Simulation summary

We ran DFT-r2SCAN on Fe at an interstitial site in zirconium oxide (space group No. 137) (remark: a lower state may be missing) and found that its number of unpaired electrons in the -2 charge state is 0.0.